First-principles data

## non-crystalline In–Ga–Zn oxide with [In]:[Ga]:[Zn] = 1:1:4, O atom (bonded to 1 Ga and 3 Zn; 2.98 Å from the defect) at interstitial H (charge -1; as H on metal; nearest metals Ga at 1.6 Å, In at 2.2 Å, Zn at 2.5 Å, In at 3.4 Å and Ga at 3.5 Å)
r²SCAN results
remark: not checked against measurements; a learned potential made the glass; usually not the lowest form at this charge; includes a lasting rearrangement of the glass; without the cell's charged background, about 0.2 eV higher per unit of positive charge; with the core hole its sign may differ
O 1s binding energy shift in the initial-state approximation, relative to the O mean in the pristine film: -0.03 eV
ΔEB(O 1s, initial state) with respect to the same site in the defect-free cell: -0.01 eV

## amorphous InGaZnO4 (cooled at 270 K/ps), O atom (bonded to 2 In and 1 Zn; 3.22 Å from the defect) at interstitial H (charge -1; as H on metal; nearest metals In at 1.8 Å, Zn at 2.0 Å, Zn at 2.5 Å, Ga at 3.2 Å and Zn at 3.2 Å)
r²SCAN results
remark: not checked against measurements; a learned potential made the glass; usually not the lowest form at this charge; includes a lasting rearrangement of the glass; without the cell's charged background, about 0.2 eV higher per unit of positive charge; with the core hole its sign may differ
O 1s binding energy shift in the initial-state approximation, relative to the O mean in the pristine film: -0.78 eV
ΔEB(O 1s, initial state) with respect to the same site in the defect-free cell: -0.29 eV

## non-crystalline In–Ga–Zn oxide with [In]:[Ga]:[Zn] = 2:1:3, O atom (bonded to 1 Ga and 3 Zn; to 2 Ga and 2 Zn without the defect; 1.98 Å from the defect) at interstitial H (charge +1; as a hydroxyl; nearest metals Zn at 2.3 Å, Zn at 2.4 Å, Ga at 2.5 Å, In at 2.9 Å and In at 2.9 Å)
r²SCAN results
remark: not checked against measurements; a learned potential made the glass; without the cell's charged background, about 0.2 eV higher per unit of positive charge; with the core hole its sign may differ
O 1s binding energy shift in the initial-state approximation, relative to the O mean in the pristine film: -0.30 eV
ΔEB(O 1s, initial state) with respect to the same site in the defect-free cell: -0.74 eV

## amorphous In-Zn oxide (In:Zn = 1:2), O atom (bonded to 3 In and 1 Zn; 2.84 Å from the defect) at interstitial H (charge +1; as a hydroxyl; nearest metals Zn at 2.3 Å, Zn at 2.4 Å, In at 2.4 Å, Zn at 2.4 Å and In at 2.8 Å)
r²SCAN results
remark: not checked against measurements; a learned potential made the glass; without the cell's charged background, about 0.2 eV higher per unit of positive charge; with the core hole its sign may differ
O 1s binding energy shift in the initial-state approximation, relative to the O mean in the pristine film: 0.11 eV
ΔEB(O 1s, initial state) with respect to the same site in the defect-free cell: 0.17 eV

## amorphous In-Ga-Zn oxide (In:Ga:Zn = 1:1:2), O atom (bonded to 2 Ga and 1 Zn; 3.11 Å from the defect) at an O vacancy (charge 0; the missing O was bonded to 1 In and 2 Ga; nearest metals Ga at 1.5 Å, Ga at 1.6 Å, In at 2.3 Å, Zn at 3.1 Å and Ga at 3.4 Å)
r²SCAN results
remark: not checked against measurements; a learned potential made the glass; with the core hole its sign may differ
O 1s binding energy shift in the initial-state approximation, relative to the O mean in the pristine film: -0.41 eV
ΔEB(O 1s, initial state) with respect to the same site in the defect-free cell: 0.05 eV

## non-crystalline In–Ga–Zn oxide with [In]:[Ga]:[Zn] = 1:3:2, O atom (bonded to 2 In and 1 Zn; 3.06 Å from the defect) at an O vacancy (charge 0; the missing O was bonded to 1 In, 1 Ga and 2 Zn; nearest metals Ga at 1.4 Å, Zn at 1.4 Å, In at 2.5 Å, Zn at 2.7 Å and Zn at 3.4 Å)
r²SCAN results
remark: not checked against measurements; a learned potential made the glass; with the core hole its sign may differ
O 1s binding energy shift in the initial-state approximation, relative to the O mean in the pristine film: -0.80 eV
ΔEB(O 1s, initial state) with respect to the same site in the defect-free cell: 0.18 eV

## non-crystalline In–Ga–Zn oxide with [In]:[Ga]:[Zn] = 2:1:1, O atom (neighbours In at 2.09 Å (which has 5 O), In at 2.16 Å (6 O), Zn at 2.33 Å (5 O), In at 2.38 Å (6 O); 2.59 Å from the defect) at interstitial H (charge -1; as H on metal; nearest metals Ga at 1.6 Å, Zn at 2.4 Å, In at 2.7 Å, In at 3.3 Å and In at 3.3 Å)
r²SCAN results
remark: not checked against measurements; a learned potential made the glass; usually not the lowest form at this charge; without the cell's charged background, about 0.2 eV higher per unit of positive charge; with the core hole its sign may differ
O 1s binding energy shift in the initial-state approximation, relative to the O mean in the pristine film: -0.72 eV
ΔEB(O 1s, initial state) with respect to the same site in the defect-free cell: -1.02 eV

## non-crystalline In–Ga–Zn oxide with [In]:[Ga]:[Zn] = 2:2:1, O atom (bonded to 1 In, 1 Ga and 2 Zn; 3.65 Å from the defect) at interstitial H (charge +1; as a hydroxyl; nearest metals Zn at 2.5 Å, Zn at 2.7 Å, Ga at 2.8 Å, In at 2.8 Å and In at 2.9 Å)
r²SCAN results
remark: not checked against measurements; a learned potential made the glass; without the cell's charged background, about 0.2 eV higher per unit of positive charge; with the core hole its sign may differ
O 1s binding energy shift in the initial-state approximation, relative to the O mean in the pristine film: 0.18 eV
ΔEB(O 1s, initial state) with respect to the same site in the defect-free cell: 0.06 eV